Simulation summary

| compound | functional | height of I above the clean surface's top atoms [Å] | displacement of I from the lattice site [Å] | distance from I to the nearest N [Å] | distance from I to the nearest Ti [Å] | Bader charge of I [e] | largest displacement of a host atom [Å] |
|---|---|---|---|---|---|---|---|
| I on one Ti site 4.2 Å below the TiN(100) surface | rev-vdW-DF2 | -3.78 | 0.47 | 2.33 | 2.63 | 0.45 | 0.73 |